Formula; Symmetry; Case; Functional; Remark; Quadrupole coupling eQVzz/h of ⁵³Cr [MHz]; Field-gradient asymmetry η
diamond cubic Si; Fd-3m; Ga(Si)-Cr(i) associate, charge +1, spin 2, about Cs symmetry, nucleus: Cr with 1 Ga at 2.46 Å and 9 Si at 2.52 to 2.82 Å, part of the defect and with the most spin; HSE06; not checked against measurements; 17.6; 0.29